AuAg2 (space group Fddd), Cu on the Au site, 1 in 8
functional: PET-MAD-S 1.6 (machine-learned potential)
substitution energy: 0.5 eV

RhCu5Al6 (010) surface (space group Cmmm), 12.6 Å film
functional: DFT (r2SCAN)
mean distance to the nearest neighbour: 2.529 Å
distance between the film's outermost nuclei: 10.83 Å
shortest distance between two atoms: 2.504 Å

AlNbCN (space group P3m1), neutral N-on-Al antisite defect (next to 4 C), 36-atom cell, from the pure elements
functional: DFT-PBEsol
formation energy: 5.6 eV

In2F3 (space group P-1)
functional: DFT-PBEsol
calculated gap between filled and empty levels: 0.000 eV

W4B3, (010) thin film, about 8 Å thick, with Cr for the outermost W
functional: hybrid DFT (HSE06)
density of states within about 0.2 eV of the Fermi level: 0.276 states/eV per atom
spin polarisation near the Fermi level: 14.76 %
largest spin moment on one atom: 2.904 μB

MgLa2Zn (110) surface (space group Fm-3m), 10.7 Å film
functional: hybrid DFT (HSE06)
work function: 3.0 eV

Sr2SnO4 (space group P4_2/ncm)
functional: MS-B86bl
remark: doubtful: it includes the strain energy of another functional's geometry
formation energy: -2.3 eV/atom

Fe4Ge (110) surface (space group I4/m), 4.4 Å film
functional: HSE12s
remark: doubtful: it includes the strain energy of another functional's geometry
surface energy: 2.1 J/m2